## Mo3Si(110) surface reaction MoCl3* → MoCl2* + Cl* (Si-terminated slab, 17.7 at./nm² of preadsorbed Si), slab area 1.35 × 10⁻¹⁴ cm² per cell
r2SCAN+rVV10//rev-vdW-DF2 results
remark: this method puts whole depositions too far uphill; the surface itself rearranges; an adsorbed state may be short-lived; the search may have missed a lower arrangement of the layer
ΔE_r (each adsorbed species calculated separately): -0.61 eV

## reaction Si2H6* → 2 SiH3* on Si-terminated tetragonal WSi2(112) precovered with 4.0 N(CH3)2 per nm², slab area 1.24 × 10⁻¹⁴ cm² per cell
optB88-vdW//rev-vdW-DF2 results
remark: not checked against measurements
ΔE_r (each adsorbed species calculated separately): -0.61 eV